Calculated properties

compound; functional; lowest optical phonon frequency at Γ (imaginary shown as negative) [cm^-1]
AuCu3-type LaBi₃; TPSS; 73.55